Computed values

Formula & Space group & System & Theory & Reaction energy for hydrolysis to PH$_3$ [eV per H₂O] \\
\hline
GdHg$_8$P$_{15}$ & P1 & anion: P & r2SCAN+rVV10 & -1.25 \\